Relaxed structures from a DFT study of Zn at the Σ7 (111) twist grain boundary in fcc Cu

They can include metastable forms and reference structures, such as a clean host or a free molecule. Learned potentials proposed many of the starting structures, and made any amorphous part.

A periodic cell (Cu272Zn), relaxed in r2SCAN with the first 42 atoms held:
273
Lattice="10.0342 5.7932 0 -10.0342 5.7932 0 0.9193 1.8469 27.0566" pbc="T T T"
Cu -2.649 2.04 0.041
Cu -4.966 2.892 0.038
Cu 1.723 2.892 0.038
Cu -0.711 3.716 0.015
Cu 5.978 3.716 0.015
Cu -7.898 6.226 0.034
Cu -1.209 6.226 0.034
Cu 5.481 6.226 0.034
Cu -5.994 7.833 0.041
Cu 0.696 7.833 0.041
Cu -1.621 8.685 0.038
Cu 2.634 9.509 0.015
Cu -0.296 1.278 0.087
Cu -3.052 4.601 0.088
Cu 3.637 4.601 0.088
Cu -5.489 5.315 0.107
Cu 1.201 5.315 0.107
Cu 7.89 5.315 0.107
Cu -3.64 7.071 0.087
Cu 3.049 7.071 0.087
Cu 0.293 10.394 0.088
Cu 1.228 2.668 24.914
Cu -2.705 5.989 24.91
Cu 3.984 5.988 24.91
Cu -4.551 7.746 24.891
Cu 2.138 7.746 24.891
Cu 8.828 7.746 24.891
Cu -2.117 8.461 24.914
Cu 4.572 8.461 24.914
Cu 0.64 11.782 24.91
Cu 3.565 3.552 24.982
Cu -0.69 4.374 24.962
Cu -5.063 5.232 24.956
Cu 1.626 5.232 24.956
Cu -6.964 6.836 24.963
Cu -0.274 6.836 24.963
Cu 6.415 6.836 24.963
Cu 0.22 9.345 24.982
Cu 6.91 9.345 24.982
Cu -4.034 10.167 24.962
Cu 2.655 10.167 24.962
Cu -1.718 11.024 24.956
Cu 2.634 1.784 2.12
Cu 0.251 2.629 2.111
Cu -2.137 3.432 2.109
Cu 4.552 3.433 2.109
Cu -4.52 4.263 2.134
Cu 2.169 4.263 2.134
Cu -6.938 5.095 2.115
Cu -0.249 5.095 2.115
Cu 6.441 5.095 2.116
Cu -9.314 5.94 2.13
Cu -2.625 5.94 2.13
Cu 4.065 5.94 2.131
Cu -5.02 6.748 2.133
Cu 1.669 6.748 2.133
Cu 8.358 6.747 2.133
Cu -0.711 7.577 2.119
Cu 5.979 7.577 2.12
Cu -3.093 8.423 2.111
Cu 3.597 8.422 2.111
Cu 1.208 9.226 2.108
Cu -1.176 10.056 2.134
Cu 1.201 1.511 4.183
Cu -1.186 2.334 4.181
Cu -3.573 3.157 4.185
Cu 3.117 3.158 4.184
Cu -5.966 3.991 4.183
Cu 0.723 3.991 4.183
Cu -1.669 4.815 4.18
Cu 5.02 4.815 4.181
Cu -4.055 5.644 4.19
Cu 2.635 5.644 4.19
Cu 9.324 5.644 4.19
Cu -6.447 6.469 4.184
Cu 0.242 6.468 4.184
Cu 6.932 6.469 4.186
Cu -2.143 7.304 4.183
Cu 4.546 7.304 4.184
Cu -4.53 8.128 4.181
Cu 2.16 8.127 4.181
Cu -0.227 8.951 4.184
Cu -2.622 9.785 4.183
Cu 1.676 10.608 4.179
Cu -0.233 1.227 6.246
Cu 1.678 2.881 6.246
Cu -0.713 3.709 6.244
Cu -3.101 4.534 6.246
Cu 3.588 4.534 6.248
Cu -5.489 5.364 6.249
Cu 1.2 5.363 6.249
Cu -7.879 6.191 6.242
Cu -1.19 6.191 6.243
Cu 5.499 6.191 6.246
Cu -3.577 7.021 6.245
Cu 3.112 7.02 6.247
Cu -5.967 7.845 6.248
Cu 0.724 7.844 6.246
Cu 7.412 7.844 6.249
Cu -1.666 8.674 6.246
Cu 5.022 8.674 6.247
Cu -4.057 9.503 6.246
Cu 2.633 9.503 6.245
Cu 0.244 10.327 6.246
Cu 7.89 5.364 6.25
Cu 0.237 2.605 8.307
Cu -2.15 3.428 8.312
Cu 4.541 3.427 8.313
Cu 2.154 4.25 8.311
Cu -4.536 4.252 8.311
Cu -6.921 5.086 8.307
Cu -0.233 5.086 8.307
Cu 6.458 5.087 8.31
Cu -2.624 5.912 8.302
Cu 4.065 5.91 8.305
Cu -5.008 6.741 8.31
Cu 1.68 6.738 8.313
Cu 8.37 6.74 8.315
Cu -7.402 7.563 8.309
Cu -0.711 7.563 8.308
Cu 5.976 7.564 8.312
Cu -3.105 8.399 8.308
Cu 3.583 8.397 8.31
Cu 1.196 9.217 8.309
Cu -1.189 10.044 8.311
Cu 0.721 11.704 8.302
Cu 1.181 1.503 10.355
Cu -1.2 2.332 10.385
Cu -3.588 3.134 10.384
Cu 3.104 3.135 10.383
Cu 0.719 3.98 10.374
Cu -1.661 4.808 10.36
Cu 5.031 4.807 10.362
Cu -4.052 5.615 10.363
Cu 2.635 5.614 10.365
Cu -6.424 6.46 10.372
Cu 0.259 6.458 10.376
Cu 6.948 6.462 10.379
Cu -2.157 7.292 10.357
Cu 4.53 7.291 10.36
Cu -4.538 8.122 10.384
Cu 2.146 8.117 10.385
Cu -0.243 8.923 10.382
Cu -2.624 9.772 10.375
Cu 4.065 9.77 10.376
Cu 1.681 10.59 10.353
Cu -0.712 11.408 10.366
Cu -3.036 4.484 12.412
Cu 3.651 4.488 12.412
Zn -7.88 6.235 12.402
Cu -1.187 6.238 12.384
Cu 5.501 6.237 12.386
Cu -3.62 6.952 12.405
Cu 3.066 6.95 12.408
Cu 9.736 6.961 12.412
Cu 0.29 10.265 12.413
Cu 1.628 2.888 12.46
Cu -0.688 3.723 12.453
Cu -5.454 5.323 12.465
Cu 1.217 5.337 12.463
Cu 7.903 5.33 12.463
Cu -5.956 7.85 12.481
Cu 0.718 7.838 12.479
Cu 7.402 7.843 12.481
Cu -1.72 8.661 12.456
Cu 4.976 8.659 12.459
Cu -4.031 9.515 12.455
Cu 2.66 9.496 12.456
Cu 2.633 2.402 14.607
Cu -1.742 3.253 14.588
Cu 0.689 4.079 14.573
Cu -3.659 4.959 14.636
Cu 3.029 4.96 14.636
Cu -5.504 6.581 14.595
Cu 1.184 6.583 14.592
Cu 7.876 6.582 14.59
Cu -3.079 7.437 14.644
Cu 3.612 7.437 14.644
Cu -0.714 8.189 14.598
Cu 5.977 8.189 14.602
Cu -5.087 9.05 14.592
Cu 1.6 9.047 14.593
Cu -2.653 9.869 14.572
Cu 4.037 9.868 14.575
Cu -0.314 10.753 14.641
Cu 0.269 1.644 14.651
Cu -1.232 5.679 14.664
Cu 5.46 5.679 14.665
Cu 2.116 11.471 14.698
Cu -0.27 3 16.671
Cu 2.119 3.804 16.669
Cu -2.187 4.63 16.692
Cu 4.501 4.631 16.692
Cu -6.455 5.463 16.685
Cu 0.229 5.465 16.674
Cu 6.92 5.463 16.673
Cu -4.08 6.306 16.687
Cu 2.608 6.308 16.685
Cu 9.298 6.307 16.688
Cu -8.377 7.12 16.703
Cu -1.688 7.117 16.691
Cu 5.002 7.118 16.692
Cu -5.995 7.945 16.68
Cu 0.693 7.945 16.679
Cu 7.386 7.945 16.678
Cu -3.615 8.791 16.67
Cu 3.075 8.793 16.671
Cu -1.226 9.594 16.667
Cu 5.467 9.595 16.668
Cu 1.154 10.421 16.704
Cu 1.17 2.713 18.744
Cu -3.131 3.533 18.747
Cu 3.557 3.534 18.747
Cu -0.738 4.368 18.745
Cu 5.951 4.367 18.743
Cu -5.033 5.192 18.745
Cu 1.654 5.194 18.742
Cu 4.04 6.021 18.75
Cu -0.26 6.846 18.747
Cu 6.431 6.846 18.746
Cu -4.561 7.679 18.743
Cu 2.128 7.68 18.743
Cu 8.818 7.68 18.744
Cu -2.175 8.504 18.741
Cu 4.515 8.505 18.741
Cu 2.607 10.16 18.748
Cu -1.69 10.986 18.742
Cu -2.649 6.019 18.75
Cu -6.947 6.846 18.752
Cu 0.211 9.326 18.751
Cu 0.695 11.813 18.756
Cu -1.696 3.262 20.811
Cu 0.698 4.096 20.809
Cu -3.603 4.917 20.815
Cu 3.085 4.918 20.814
Cu -1.217 5.742 20.813
Cu 5.472 5.742 20.811
Cu -5.52 6.576 20.81
Cu 1.169 6.577 20.808
Cu 7.859 6.576 20.808
Cu -3.129 7.401 20.804
Cu 3.56 7.402 20.804
Cu 10.25 7.402 20.807
Cu -7.433 8.23 20.815
Cu -0.745 8.229 20.814
Cu 5.946 8.229 20.813
Cu -5.041 9.055 20.811
Cu 1.648 9.055 20.813
Cu -2.647 9.888 20.807
Cu 4.043 9.888 20.809
Cu -0.26 10.71 20.816
Cu 2.127 11.535 20.815
Cu -0.246 2.998 22.862
Cu 2.135 3.828 22.889
Cu -2.164 4.631 22.886
Cu 4.525 4.631 22.885
Cu 0.217 5.477 22.877
Cu 6.906 5.476 22.876
Cu -4.091 6.306 22.864
Cu 2.598 6.306 22.863
Cu -8.386 7.114 22.869
Cu -1.697 7.114 22.868
Cu 4.993 7.114 22.867
Cu -6.009 7.959 22.882
Cu 0.68 7.959 22.882
Cu 7.369 7.958 22.881
Cu -3.592 8.791 22.861
Cu 3.098 8.791 22.862
Cu -1.21 9.621 22.888
Cu 5.48 9.62 22.888
Cu 1.18 10.424 22.887
Cu 3.562 11.269 22.878
Cu -0.747 12.099 22.864

A periodic cell (Cu272Zn), relaxed in r2SCAN with the first 42 atoms held:
273
Lattice="10.0342 5.7932 0 -10.0342 5.7932 0 0.9193 1.8469 27.0566" pbc="T T T"
Cu -2.649 2.04 0.041
Cu -4.966 2.892 0.038
Cu 1.723 2.892 0.038
Cu -0.711 3.716 0.015
Cu 5.978 3.716 0.015
Cu -7.898 6.226 0.034
Cu -1.209 6.226 0.034
Cu 5.481 6.226 0.034
Cu -5.994 7.833 0.041
Cu 0.696 7.833 0.041
Cu -1.621 8.685 0.038
Cu 2.634 9.509 0.015
Cu -0.296 1.278 0.087
Cu -3.052 4.601 0.088
Cu 3.637 4.601 0.088
Cu -5.489 5.315 0.107
Cu 1.201 5.315 0.107
Cu 7.89 5.315 0.107
Cu -3.64 7.071 0.087
Cu 3.049 7.071 0.087
Cu 0.293 10.394 0.088
Cu 1.228 2.668 24.914
Cu -2.705 5.989 24.91
Cu 3.984 5.988 24.91
Cu -4.551 7.746 24.891
Cu 2.138 7.746 24.891
Cu 8.828 7.746 24.891
Cu -2.117 8.461 24.914
Cu 4.572 8.461 24.914
Cu 0.64 11.782 24.91
Cu 3.565 3.552 24.982
Cu -0.69 4.374 24.962
Cu -5.063 5.232 24.956
Cu 1.626 5.232 24.956
Cu -6.964 6.836 24.963
Cu -0.274 6.836 24.963
Cu 6.415 6.836 24.963
Cu 0.22 9.345 24.982
Cu 6.91 9.345 24.982
Cu -4.034 10.167 24.962
Cu 2.655 10.167 24.962
Cu -1.718 11.024 24.956
Cu 2.634 1.784 2.119
Cu 0.251 2.629 2.111
Cu -2.138 3.433 2.109
Cu 4.552 3.433 2.108
Cu -4.52 4.263 2.134
Cu 2.169 4.263 2.135
Cu -6.938 5.095 2.115
Cu -0.249 5.095 2.115
Cu 6.441 5.095 2.116
Cu -9.315 5.94 2.13
Cu -2.625 5.94 2.13
Cu 4.065 5.94 2.131
Cu -5.02 6.748 2.133
Cu 1.669 6.748 2.133
Cu 8.358 6.748 2.133
Cu -0.711 7.577 2.12
Cu 5.979 7.577 2.12
Cu -3.093 8.423 2.111
Cu 3.597 8.423 2.111
Cu 1.208 9.226 2.108
Cu -1.176 10.056 2.134
Cu 1.201 1.512 4.182
Cu -1.186 2.334 4.181
Cu -3.573 3.158 4.185
Cu 3.117 3.158 4.184
Cu -5.966 3.992 4.183
Cu 0.723 3.992 4.182
Cu -1.67 4.815 4.18
Cu 5.02 4.815 4.181
Cu -4.055 5.645 4.189
Cu 2.635 5.644 4.191
Cu 9.324 5.644 4.19
Cu -6.447 6.47 4.184
Cu 0.242 6.469 4.185
Cu 6.931 6.469 4.186
Cu -2.144 7.305 4.183
Cu 4.546 7.304 4.184
Cu -4.53 8.128 4.181
Cu 2.159 8.127 4.18
Cu -0.228 8.951 4.184
Cu -2.622 9.785 4.184
Cu 1.675 10.608 4.179
Cu -0.234 1.228 6.245
Cu 1.677 2.881 6.245
Cu -0.714 3.71 6.244
Cu -3.102 4.535 6.247
Cu 3.588 4.534 6.247
Cu -5.489 5.364 6.247
Cu 1.2 5.363 6.249
Cu -7.88 6.192 6.241
Cu -1.19 6.191 6.244
Cu 5.499 6.191 6.245
Cu -3.577 7.021 6.246
Cu 3.111 7.021 6.247
Cu -5.966 7.846 6.247
Cu 0.723 7.844 6.247
Cu 7.412 7.845 6.249
Cu -1.667 8.674 6.247
Cu 5.022 8.675 6.247
Cu -4.057 9.504 6.246
Cu 2.632 9.503 6.243
Cu 0.243 10.327 6.245
Cu 7.89 5.364 6.25
Cu 0.237 2.606 8.306
Cu -2.15 3.428 8.313
Cu 4.54 3.427 8.313
Cu -4.536 4.252 8.311
Cu 2.153 4.251 8.311
Cu -6.921 5.086 8.303
Cu -0.233 5.086 8.308
Cu 6.457 5.087 8.31
Cu -2.624 5.912 8.304
Cu 4.064 5.91 8.304
Cu -5.008 6.741 8.31
Cu 1.679 6.739 8.313
Cu 8.369 6.741 8.314
Cu -7.402 7.564 8.306
Cu -0.713 7.563 8.31
Cu 5.976 7.564 8.311
Cu -3.105 8.398 8.309
Cu 3.582 8.397 8.309
Cu 1.195 9.219 8.309
Cu -1.19 10.044 8.31
Cu 0.719 11.704 8.299
Cu 1.183 1.502 10.349
Cu -1.198 2.33 10.385
Cu -3.587 3.134 10.384
Cu 3.102 3.133 10.383
Cu 0.719 3.979 10.374
Cu -1.661 4.807 10.363
Cu 5.029 4.807 10.362
Cu -4.053 5.616 10.364
Cu 2.635 5.614 10.365
Cu -6.426 6.461 10.368
Cu 0.258 6.459 10.378
Cu 6.949 6.461 10.379
Cu -2.158 7.293 10.361
Cu 4.53 7.292 10.36
Cu -4.54 8.123 10.385
Cu 2.146 8.12 10.383
Cu -0.242 8.925 10.382
Cu -2.623 9.773 10.375
Cu 4.065 9.772 10.373
Cu 1.684 10.597 10.351
Cu -0.709 11.409 10.363
Cu -3.042 4.485 12.413
Cu 3.648 4.485 12.412
Cu -7.876 6.24 12.355
Cu -1.189 6.238 12.388
Cu 5.502 6.238 12.386
Cu -3.624 6.954 12.409
Cu 3.064 6.954 12.408
Cu 9.755 6.954 12.403
Cu 2.659 9.508 12.447
Cu 0.304 10.277 12.405
Cu 1.627 2.872 12.453
Cu -0.688 3.72 12.455
Cu -5.471 5.333 12.459
Cu 1.219 5.33 12.461
Cu 7.91 5.332 12.464
Cu -5.969 7.843 12.477
Cu 0.718 7.839 12.478
Cu 7.41 7.842 12.48
Cu -1.715 8.665 12.458
Cu 4.975 8.663 12.455
Cu -4.032 9.514 12.452
Cu 0.254 1.654 14.644
Cu 2.634 2.41 14.598
Cu -1.747 3.256 14.59
Cu 0.69 4.078 14.572
Cu -3.654 4.958 14.64
Cu 3.031 4.96 14.637
Cu -5.487 6.588 14.589
Cu 1.183 6.575 14.591
Cu 7.87 6.581 14.59
Cu -3.072 7.436 14.646
Cu 3.615 7.43 14.645
Cu -0.713 8.184 14.601
Cu 5.977 8.185 14.599
Cu 1.602 9.028 14.587
Cu -5.085 9.05 14.588
Cu -2.659 9.867 14.57
Cu 4.05 9.858 14.57
Cu -0.332 10.742 14.632
Zn 2.113 11.472 14.649
Cu -1.23 5.677 14.667
Cu 5.459 5.677 14.665
Cu -0.27 3.001 16.672
Cu 2.12 3.805 16.668
Cu -2.186 4.629 16.696
Cu 4.501 4.631 16.692
Cu -6.452 5.462 16.68
Cu 0.23 5.465 16.677
Cu 6.92 5.461 16.673
Cu -4.079 6.305 16.688
Cu 2.608 6.307 16.686
Cu 9.296 6.306 16.685
Cu -8.38 7.126 16.701
Cu -1.688 7.115 16.695
Cu 5.003 7.116 16.692
Cu -5.994 7.947 16.678
Cu 0.693 7.942 16.68
Cu 7.386 7.944 16.678
Cu -3.616 8.79 16.67
Cu 3.077 8.789 16.67
Cu -1.227 9.591 16.667
Cu 5.469 9.593 16.668
Cu 1.153 10.418 16.698
Cu 1.17 2.714 18.745
Cu -3.131 3.532 18.749
Cu 3.557 3.534 18.747
Cu -0.737 4.368 18.747
Cu 5.95 4.366 18.743
Cu -5.033 5.191 18.745
Cu 1.654 5.194 18.743
Cu 4.039 6.021 18.75
Cu -6.948 6.845 18.749
Cu -0.26 6.846 18.75
Cu 6.432 6.845 18.746
Cu -4.562 7.679 18.743
Cu 2.128 7.681 18.744
Cu 8.819 7.68 18.743
Cu -2.176 8.504 18.742
Cu 4.515 8.505 18.741
Cu 2.606 10.161 18.746
Cu -1.69 10.985 18.741
Cu -2.65 6.019 18.753
Cu 0.211 9.326 18.75
Cu 0.695 11.813 18.752
Cu -1.696 3.261 20.812
Cu 0.698 4.096 20.81
Cu -3.604 4.916 20.816
Cu 3.085 4.918 20.815
Cu -1.218 5.742 20.814
Cu 5.472 5.742 20.811
Cu -5.521 6.576 20.809
Cu 1.169 6.577 20.809
Cu 7.859 6.576 20.808
Cu -3.13 7.401 20.805
Cu 3.56 7.402 20.805
Cu 10.25 7.402 20.806
Cu -7.433 8.229 20.814
Cu -0.745 8.229 20.815
Cu 5.945 8.229 20.813
Cu -5.041 9.054 20.811
Cu 1.648 9.055 20.812
Cu -2.647 9.888 20.807
Cu 4.042 9.887 20.809
Cu -0.26 10.711 20.815
Cu 2.127 11.535 20.814
Cu -0.246 2.998 22.862
Cu 2.136 3.828 22.888
Cu -2.164 4.631 22.886
Cu 4.525 4.631 22.885
Cu 0.217 5.476 22.877
Cu 6.906 5.476 22.876
Cu -4.092 6.305 22.864
Cu 2.598 6.306 22.863
Cu -8.386 7.114 22.868
Cu -1.697 7.114 22.868
Cu 4.992 7.114 22.868
Cu -6.009 7.958 22.882
Cu 0.68 7.958 22.881
Cu 7.369 7.958 22.881
Cu -3.591 8.791 22.861
Cu 3.098 8.791 22.862
Cu -1.21 9.621 22.888
Cu 5.48 9.62 22.889
Cu 1.18 10.424 22.886
Cu 3.562 11.269 22.877
Cu -0.747 12.099 22.864

A periodic cell (Cu272Zn), relaxed in r2SCAN with the first 42 atoms held:
273
Lattice="10.0342 5.7932 0 -10.0342 5.7932 0 0.9193 1.8469 27.0566" pbc="T T T"
Cu -2.649 2.04 0.041
Cu -4.966 2.892 0.038
Cu 1.723 2.892 0.038
Cu -0.711 3.716 0.015
Cu 5.978 3.716 0.015
Cu -7.898 6.226 0.034
Cu -1.209 6.226 0.034
Cu 5.481 6.226 0.034
Cu -5.994 7.833 0.041
Cu 0.696 7.833 0.041
Cu -1.621 8.685 0.038
Cu 2.634 9.509 0.015
Cu -0.296 1.278 0.087
Cu -3.052 4.601 0.088
Cu 3.637 4.601 0.088
Cu -5.489 5.315 0.107
Cu 1.201 5.315 0.107
Cu 7.89 5.315 0.107
Cu -3.64 7.071 0.087
Cu 3.049 7.071 0.087
Cu 0.293 10.394 0.088
Cu 1.228 2.668 24.914
Cu -2.705 5.989 24.91
Cu 3.984 5.988 24.91
Cu -4.551 7.746 24.891
Cu 2.138 7.746 24.891
Cu 8.828 7.746 24.891
Cu -2.117 8.461 24.914
Cu 4.572 8.461 24.914
Cu 0.64 11.782 24.91
Cu 3.565 3.552 24.982
Cu -0.69 4.374 24.962
Cu -5.063 5.232 24.956
Cu 1.626 5.232 24.956
Cu -6.964 6.836 24.963
Cu -0.274 6.836 24.963
Cu 6.415 6.836 24.963
Cu 0.22 9.345 24.982
Cu 6.91 9.345 24.982
Cu -4.034 10.167 24.962
Cu 2.655 10.167 24.962
Cu -1.718 11.024 24.956
Cu 2.634 1.785 2.12
Cu 0.251 2.63 2.111
Cu -2.138 3.433 2.108
Cu 4.552 3.433 2.109
Cu -4.521 4.264 2.134
Cu 2.169 4.264 2.135
Cu -6.939 5.096 2.115
Cu -0.249 5.096 2.115
Cu 6.44 5.095 2.115
Cu -9.314 5.941 2.13
Cu -2.625 5.941 2.13
Cu 4.065 5.941 2.131
Cu -5.021 6.749 2.133
Cu 1.669 6.748 2.133
Cu 8.358 6.749 2.133
Cu -0.711 7.578 2.12
Cu 5.978 7.578 2.12
Cu -3.093 8.423 2.111
Cu 3.596 8.423 2.111
Cu 1.208 9.227 2.108
Cu -1.176 10.057 2.134
Cu 1.201 1.513 4.183
Cu -1.186 2.336 4.18
Cu -3.573 3.159 4.184
Cu 3.117 3.16 4.185
Cu -5.967 3.993 4.183
Cu 0.723 3.993 4.183
Cu -1.669 4.816 4.179
Cu 5.02 4.816 4.181
Cu -4.055 5.646 4.19
Cu 2.635 5.646 4.191
Cu 9.324 5.646 4.189
Cu -6.447 6.471 4.185
Cu 0.242 6.47 4.185
Cu 6.931 6.47 4.185
Cu -2.144 7.306 4.183
Cu 4.546 7.306 4.184
Cu -4.53 8.129 4.181
Cu 2.159 8.129 4.181
Cu -0.228 8.952 4.184
Cu -2.622 9.786 4.183
Cu 1.676 10.61 4.179
Cu -0.234 1.23 6.246
Cu 1.677 2.883 6.248
Cu -0.713 3.712 6.244
Cu -3.101 4.537 6.246
Cu 3.588 4.537 6.248
Cu -5.489 5.367 6.248
Cu 1.2 5.366 6.249
Cu 7.89 5.366 6.249
Cu -7.88 6.194 6.244
Cu -1.19 6.193 6.243
Cu 5.499 6.193 6.245
Cu -3.578 7.023 6.246
Cu 3.111 7.023 6.247
Cu -5.966 7.848 6.249
Cu 0.723 7.848 6.247
Cu 7.411 7.848 6.246
Cu -1.667 8.676 6.246
Cu 5.022 8.677 6.246
Cu -4.057 9.506 6.246
Cu 2.632 9.506 6.245
Cu 0.243 10.33 6.245
Cu 0.238 2.607 8.309
Cu -2.15 3.431 8.311
Cu 4.541 3.431 8.315
Cu -4.535 4.255 8.309
Cu 2.154 4.253 8.312
Cu -6.92 5.09 8.306
Cu -0.232 5.087 8.307
Cu 6.457 5.09 8.309
Cu -2.624 5.914 8.302
Cu 4.064 5.914 8.305
Cu -5.009 6.745 8.313
Cu 1.679 6.743 8.313
Cu 8.366 6.745 8.309
Cu -7.402 7.567 8.311
Cu -0.713 7.565 8.307
Cu 5.975 7.568 8.31
Cu -3.106 8.401 8.31
Cu 3.582 8.402 8.309
Cu 1.195 9.225 8.312
Cu -1.191 10.047 8.309
Cu 0.72 11.707 8.302
Cu 1.187 1.504 10.361
Cu -1.201 2.336 10.383
Cu -3.588 3.138 10.381
Cu 3.103 3.137 10.385
Cu 0.719 3.981 10.375
Cu -1.661 4.809 10.359
Cu 5.029 4.812 10.363
Cu -4.054 5.619 10.363
Cu 2.633 5.618 10.365
Cu -6.427 6.465 10.378
Cu 0.257 6.46 10.377
Cu 6.946 6.467 10.378
Cu -2.16 7.294 10.358
Cu 4.529 7.297 10.36
Cu -4.541 8.127 10.387
Cu 2.147 8.124 10.385
Cu -0.246 8.924 10.377
Cu -2.627 9.776 10.376
Cu 4.067 9.776 10.374
Cu 1.691 10.607 10.357
Cu -0.716 11.42 10.355
Cu -3.042 4.488 12.409
Cu 3.648 4.49 12.412
Cu -1.192 6.239 12.384
Cu 5.498 6.243 12.387
Cu -7.864 6.256 12.392
Cu -3.629 6.953 12.408
Cu 3.067 6.954 12.408
Cu 9.748 6.976 12.406
Zn 0.303 10.287 12.425
Cu 1.629 2.88 12.458
Cu -0.69 3.729 12.454
Cu -5.47 5.332 12.462
Cu 1.219 5.332 12.463
Cu 7.895 5.339 12.465
Cu -5.966 7.849 12.481
Cu 0.72 7.829 12.481
Cu 7.406 7.847 12.48
Cu -1.731 8.656 12.46
Cu 4.979 8.666 12.456
Cu -4.038 9.519 12.456
Cu 2.67 9.507 12.457
Cu 0.269 1.639 14.649
Cu 2.631 2.39 14.598
Cu -1.742 3.252 14.589
Cu 0.691 4.072 14.571
Cu -3.658 4.957 14.636
Cu 3.03 4.955 14.638
Cu -5.505 6.578 14.59
Cu 1.186 6.576 14.594
Cu 7.874 6.582 14.594
Cu -3.076 7.433 14.645
Cu 3.614 7.434 14.645
Cu -0.714 8.185 14.604
Cu 5.977 8.186 14.6
Cu -5.088 9.043 14.592
Cu 1.607 9.039 14.6
Cu -2.655 9.866 14.575
Cu 4.04 9.866 14.573
Cu -1.228 5.675 14.663
Cu 5.46 5.674 14.664
Cu -0.318 10.75 14.667
Cu 2.116 11.466 14.671
Cu -0.269 2.998 16.671
Cu 2.121 3.799 16.665
Cu -2.186 4.629 16.692
Cu 4.503 4.628 16.692
Cu -6.458 5.46 16.676
Cu 0.231 5.461 16.674
Cu 6.921 5.461 16.674
Cu -4.082 6.304 16.685
Cu 2.609 6.304 16.686
Cu 9.297 6.309 16.696
Cu -8.377 7.114 16.694
Cu -1.688 7.113 16.693
Cu 5.004 7.114 16.691
Cu -5.996 7.942 16.677
Cu 0.695 7.943 16.681
Cu 7.385 7.945 16.679
Cu -3.615 8.788 16.671
Cu 3.078 8.789 16.673
Cu -1.226 9.589 16.676
Cu 5.468 9.592 16.667
Cu 1.159 10.42 16.703
Cu 1.17 2.71 18.741
Cu -3.131 3.533 18.748
Cu 3.557 3.532 18.746
Cu -0.738 4.366 18.744
Cu 5.952 4.365 18.744
Cu -5.034 5.19 18.742
Cu 1.655 5.191 18.741
Cu 4.041 6.018 18.75
Cu -6.948 6.843 18.747
Cu -0.259 6.844 18.748
Cu 6.432 6.844 18.747
Cu -4.562 7.677 18.743
Cu 2.129 7.678 18.744
Cu 8.818 7.68 18.746
Cu -2.175 8.501 18.743
Cu 4.517 8.502 18.741
Cu 2.608 10.158 18.747
Cu -1.69 10.984 18.746
Cu -2.65 6.017 18.75
Cu 0.213 9.324 18.752
Cu 0.696 11.812 18.755
Cu -1.696 3.261 20.812
Cu 0.698 4.094 20.807
Cu -3.604 4.916 20.815
Cu 3.085 4.916 20.814
Cu -1.218 5.741 20.812
Cu 5.472 5.74 20.812
Cu -5.52 6.574 20.808
Cu 1.169 6.575 20.808
Cu 7.859 6.575 20.809
Cu -3.13 7.4 20.805
Cu 3.561 7.4 20.804
Cu 10.25 7.401 20.806
Cu -7.433 8.228 20.813
Cu -0.744 8.227 20.815
Cu 5.946 8.228 20.813
Cu -5.041 9.053 20.811
Cu 1.649 9.053 20.813
Cu -2.647 9.886 20.809
Cu 4.044 9.886 20.809
Cu -0.259 10.709 20.817
Cu 2.128 11.533 20.814
Cu -0.246 2.998 22.862
Cu 2.135 3.827 22.888
Cu -2.164 4.63 22.886
Cu 4.525 4.63 22.885
Cu 0.217 5.476 22.876
Cu 6.906 5.476 22.877
Cu -4.092 6.305 22.863
Cu 2.598 6.305 22.863
Cu -8.386 7.114 22.868
Cu -1.697 7.114 22.868
Cu 4.993 7.114 22.867
Cu -6.01 7.958 22.881
Cu 0.68 7.958 22.882
Cu 7.37 7.958 22.882
Cu -3.592 8.79 22.862
Cu 3.099 8.79 22.862
Cu -1.21 9.62 22.889
Cu 5.48 9.62 22.889
Cu 1.181 10.423 22.887
Cu 3.562 11.268 22.877
Cu -0.747 12.098 22.864
